First-principles data

Q: What does DFT-PBEsol give for the (110) face of TiSnSe₄ (Imma) (d_slab = 10.4 Å)?
A: The mean nearest-neighbour (NN) spacing is 2.512 angstrom, the separation of the film's two opposite outermost atomic planes is 8.648 angstrom and the minimum interatomic distance is 2.399 angstrom.

Q: What does DFT (LDA) give for the (100) face of ordered Sn₀.₅Ge₀.₅ (Fmmm) (d_slab = 8.2 Å)?
A: The WF is 4.4 eV.

Q: What does DFT-PBE give for the (100) surface of WMo2Ni2 (C2/m) (4.0 Å film)?
A: The WF is 4.8 eV.

Task: estimate the PW91 result for the (010) face of BaSbBr (Fdd2) (d_slab = 10.2 Å).
Answer: calculated smallest direct gap 0.260 eV

Task: estimate the DFT-PBEsol result for MgHfO₃ (C2/m).
Answer: enthalpy of formation -3.2 eV atom⁻¹

Task: estimate the mBJ result for the point defect Ag(Si) in SiO₂ (I4₁/amd) (1-in-10 replacement).
Answer: total spin moment per cell 1 μ_B and maximum site-projected spin moment 0.390 μ_B

Q: What does r2SCAN+D3(BJ) give for Al₅InP₄As₂ (Cm) (remark: doubtful: it includes the strain energy of another functional's geometry)?
A: The enthalpy of formation is -0.6 eV atom⁻¹.

Task: estimate the SCAN result for HfZrBr8 (P2) (remark: doubtful: it includes the strain energy of another functional's geometry).
Answer: enthalpy of mixing ΔH_mix from the P2/c end members ZrBr₄ and HfBr₄ -0.049 meV per atom